YScB₄ [Pmmm, no. 47], 1:1 superlattice; LDA; density of electronic states g(E) within roughly 0.4 eV on either side of the Fermi level: 0.333 states/eV per atom
Nb₆As₅P [P-62m, no. 189], at the lattice parameters of Mo₆As₅P; r²SCAN; density of electronic states g(E) within roughly 0.4 eV on either side of the Fermi level: 0.262 states/eV per atom
LuScN₂ [C2/m, no. 12]; PBEsol; density of electronic states g(E) within roughly 0.4 eV on either side of the Fermi level: 0.055 states/eV per atom; G_VRH: 157.2 GPa; aggregate Young's modulus Y (VRH): 372.1 GPa; VRH Poisson's ratio: 0.183; longitudinal acoustic velocity (polycrystalline average): 6.899 km s⁻¹; aggregate shear-wave velocity V_S: 4.296 km s⁻¹
Sc₆As₂PSe₃ [C2/m, no. 12], +2.4% [100] uniaxial strain; r²SCAN; density of electronic states g(E) within roughly 0.4 eV on either side of the Fermi level: 0.408 states/eV per atom; strain energy E_s: 5.243 meV per atom; stress along the uniaxial loading direction (positive for tension): 3.477 GPa
Ti₂C [Fd-3m, no. 227]; WC; density of electronic states g(E) within roughly 0.4 eV on either side of the Fermi level: 0.534 states/eV per atom
PdAuZn₁₀ [C2/m, no. 12]; LDA; density of electronic states g(E) within roughly 0.4 eV on either side of the Fermi level: 0.223 states/eV per atom
BaYZn₄ [C2/m, no. 12]; r²SCAN; density of electronic states g(E) within roughly 0.4 eV on either side of the Fermi level: 0.660 states/eV per atom
Sr2AgAu3Al6 [P-6m2]; MS-PBEl; density of electronic states g(E) within roughly 0.4 eV on either side of the Fermi level: 0.329 states/eV per atom; mixing energy relative to SrAg₂Al₃ and SrAu₂Al₃ in the P6/mmm structure: -1.493 meV per atom
Ca₈LiPd₃ [P422, no. 89]; r2SCAN+D3(BJ)-ATM; density of electronic states g(E) within roughly 0.4 eV on either side of the Fermi level: 0.644 states/eV per atom
WTaC₂ [P-3m1, no. 164]; LDA; density of electronic states g(E) within roughly 0.4 eV on either side of the Fermi level: 0.393 states/eV per atom
MgMo₂O₄ [Fd-3m, no. 227]; r2SCAN+SOC; density of electronic states g(E) within roughly 0.4 eV on either side of the Fermi level: 0.475 states/eV per atom
FrRbSeS₃ [Cm, no. 8]; r²SCAN (remark: doubtful: it relaxed to a cell whose proportions differ from the given one's by over 8%); density of electronic states g(E) within roughly 0.4 eV on either side of the Fermi level: 0.572 states/eV per atom; highest zone-center phonon frequency of the computed cell: 556.7 cm-1
Rh₁₀NiPt [I4/mmm, no. 139]; PBEsol; density of electronic states g(E) within roughly 0.4 eV on either side of the Fermi level: 1.443 states/eV per atom; spin polarization around the Fermi energy: -1.31 %; G_VRH: 155.6 GPa; aggregate Young's modulus Y (VRH): 395.5 GPa; highest zone-center phonon frequency of the computed cell: 237.6 cm-1; maximum local spin moment: 0.401 μB
La3AsP [C2/m]; r²SCAN; density of electronic states g(E) within roughly 0.4 eV on either side of the Fermi level: 0.767 states/eV per atom; highest zone-center phonon frequency of the computed cell: 254.1 cm-1; mixing energy relative to La₃P₂ and La₃As₂ in the P-3m1 structure: 2.851 meV per atom
MnAsSe₄ [P-1, no. 2]; vdW-DF-cx; density of electronic states g(E) within roughly 0.4 eV on either side of the Fermi level: 0.398 states/eV per atom; spin polarization around the Fermi energy: 1.69 %; maximum local spin moment: 2.696 μB
TiNb₂Al₉ [Fmmm, no. 69], P = 2.5 GPa; LDA (VWN); density of electronic states g(E) within roughly 0.4 eV on either side of the Fermi level: 0.284 states/eV per atom
In2Bi3SbTe2 [P1]; PBEsol; density of electronic states g(E) within roughly 0.4 eV on either side of the Fermi level: 0.343 states/eV per atom; mixing energy relative to InSb₂Te and InBi₂Te in the P-1 structure: -3.096 meV per atom
Sr₂Mg₅Ga₃ [Amm2, no. 38]; optB86b-vdW; density of electronic states g(E) within roughly 0.4 eV on either side of the Fermi level: 0.522 states/eV per atom
TiZn₂Ge [C2/m, no. 12]; HSE12+SOC; density of electronic states g(E) within roughly 0.4 eV on either side of the Fermi level: 0.231 states/eV per atom
HgSb2 [P-3m1]; mBEEF; density of electronic states g(E) within roughly 0.4 eV on either side of the Fermi level: 0.328 states/eV per atom
Mg₅ScPd₃Zn₃ [Imm2, no. 44]; vdW-DF-cx; density of electronic states g(E) within roughly 0.4 eV on either side of the Fermi level: 0.401 states/eV per atom
Hf3Zr5S4 [Cm]; PBEsol; density of electronic states g(E) within roughly 0.4 eV on either side of the Fermi level: 0.476 states/eV per atom; G_VRH: 53.10 GPa; aggregate Young's modulus Y (VRH): 140.8 GPa; highest zone-center phonon frequency of the computed cell: 380.7 cm-1; mixing energy relative to Zr₂S and Hf₂S in the P-3m1 structure: 1.024 meV per atom; VRH Poisson's ratio: 0.325
VMo [Pm-3m, no. 221]; WC; density of electronic states g(E) within roughly 0.4 eV on either side of the Fermi level: 0.839 states/eV per atom; alloy formation energy referenced to the Im-3m phases of molybdenum and vanadium: -122.4 meV per atom
Ba3Sr3Zn2 [Immm]; AM05; density of electronic states g(E) within roughly 0.4 eV on either side of the Fermi level: 1.120 states/eV per atom
La₂Au₄Zn₃Cd [C222, no. 21]; r²SCAN; density of electronic states g(E) within roughly 0.4 eV on either side of the Fermi level: 0.516 states/eV per atom; highest zone-center phonon frequency of the computed cell: 167.6 cm-1; mixing energy relative to LaAu₂Zn₂ and LaAu₂Cd₂ in the I4/mmm structure: 10.24 meV per atom
Nb2Se [P4/nmm]; SCAN+rVV10; density of electronic states g(E) within roughly 0.4 eV on either side of the Fermi level: 0.550 states/eV per atom
LaFe₂C₂ [Fmmm, no. 69]; optB88-vdW; density of electronic states g(E) within roughly 0.4 eV on either side of the Fermi level: 0.742 states/eV per atom
MnRh [Pm-3m, no. 221]; LAK (remark: not the ground state); density of electronic states g(E) within roughly 0.4 eV on either side of the Fermi level: 0.886 states/eV per atom; maximum local spin moment: 3.971 μB; vs experimental value: MnRh (tetragonal CuAu (L1_0) type, P4/mmm): ordered moment 2.3 μB (for Mn, 77 K, neutron diffraction)
Sc₆AlSnC₂ [Fm-3m, no. 225]; TM; density of electronic states g(E) within roughly 0.4 eV on either side of the Fermi level: 0.340 states/eV per atom; mixing energy relative to Sc₃AlC and Sc₃SnC in the Pm-3m structure: -15.53 meV per atom
YLuH₄ [P4/mmm, no. 123], 1:1 superlattice; AM05; density of electronic states g(E) within roughly 0.4 eV on either side of the Fermi level: 0.214 states/eV per atom
Ni₂CuAuSn₈ [I4/mmm, no. 139]; HSE06; density of electronic states g(E) within roughly 0.4 eV on either side of the Fermi level: 0.348 states/eV per atom; highest zone-center phonon frequency of the computed cell: 169.4 cm-1
Sn4Ge7C [P3m1]; HSE06; density of electronic states g(E) within roughly 0.4 eV on either side of the Fermi level: 0.143 states/eV per atom